{"formula": "hafnium zirconium platinum sulfide (Hf2ZrPtS8)", "case": "nanosheet", "xc": "CHGNet 0.3.0 (machine-learned potential)", "remark": "doubtful: the cell and its end members may not have kept one structure", "energy of mixing from HfZrS4 and HfPtS4 as such sheets [meV/atom]": 8.866}